| Compound | Symmetry | Case | Method | Result |
|---|---|---|---|---|
| La2ScTiO6 | P21/c | - | PBEsol | net magnetization 0.1 Bohr magnetons per atom |
| Sc5Sb4S (110) | I4/mmm | 8.6 Å film | PBEsol | surface energy per unit area 0.6 J/m² |